Q: What does DFT (r2SCAN) give for CoIr10Ni (Cm, no. 8)?
A: The near-Fermi-level density of states (DOS, window half-width ≈ 0.4 eV) is 1.154 states/eV per atom, the DOS spin polarization near EF is -1.56 % and the maximum site-projected spin moment is 2.051 Bohr magnetons.

Task: estimate the DFT (r2SCAN) result for RbCN4HO (P-1, no. 2).
Answer: theoretical widest gap in the density of states around EF 4.193 eV and theoretical E_LUMO − E_HOMO 4.193 eV

Q: What does DFT (r2SCAN) give for a neutral K-on-Rb antisite (next to 4 Bi, 3 Na and 4 Rb) in Rb3KNa2Bi2 (P3m1) (32-atom cell)?
A: The average outward relaxation of the first-neighbor shell around the defect is -0.022 Å and the maximum change in position of a host atom is 0.054 Å.

Task: estimate the r²SCAN-L result for silicon on the phosphorus site (site 2 of 2) in Cu3O8P2 (R3, no. 146) (1 in 4) (remark: not the ground state).
Answer: net μ_spin per cell 5 Bohr magnetons and maximum site-projected spin moment 0.615 Bohr magnetons

Q: What does r²SCAN+rVV10 give for La2Ni2O5 (P42/m)?
A: The theoretical VBM–CBM gap is 1.06 eV.

Q: What does DFT (r2SCAN) give for Bi2MgSr2 (Cmc21, no. 36)?
A: The formation energy is -0.97 eV/atom.

Task: estimate the r²SCAN+SOC result for GeSi2Sn (Pmm2, no. 25).
Answer: near-Fermi-level density of states (DOS, window half-width ≈ 0.4 eV) 0.079 states/eV per atom

Q: What does MVS give for a nanosheet of AgS2 (Fmmm, no. 69) (3 layers)?
A: The work function φ is 5.67 eV.

Q: What does DFT-PBEsol give for Cr2Pd9Zn (P4/mmm, no. 123) (remark: not the ground state)?
A: The lattice parameter along the a axis is 3.834 Å and the unit-cell parameter c is 11.54 Å.

Task: estimate the rMS-RPBEl result for K2Na2O4Th (C2/m, no. 12) (remark: doubtful).
Answer: hole effective mass (harmonic mean over directions) 4.202 m0

Task: estimate the hybrid DFT (HSE06) result for the (010) surface of Ba2SnZn (P21/m, no. 11) (14.4 Å film) (remark: doubtful: the gap is so narrow that the bands may be crossed or inverted).
Answer: theoretical VBM–CBM gap 0.12 eV

Q: What does hybrid DFT (HSE06) give for the (100) surface of GaB2As2Sb (Imm2) (5.3 Å film)?
A: The IP is 5.13 eV.

Task: estimate the hybrid DFT (HSE06) result for P2SbSr4 (I-42d, no. 122).
Answer: near-Fermi-level density of states (DOS, window half-width ≈ 0.4 eV) 0.658 states/eV per atom

Task: estimate the DFT (LDA) result for the (11-20) surface of Ni2AgAl3 (P3m1) (6.9 Å film) (remark: doubtful).
Answer: near-Fermi-level density of states (DOS, window half-width ≈ 0.2 eV) 0.525 states/eV per atom

Task: estimate the DFT (r2SCAN) result for La3Zn2Sn2 (Immm).
Answer: near-Fermi-level density of states (DOS, window half-width ≈ 0.2 eV) 0.715 states/eV per atom

Q: What does PET-OMat-S (machine-learned potential) give for the (100) surface of Mg4AgCu (I422) (16.2 Å film)?
A: The specific surface energy is 0.89 J/m².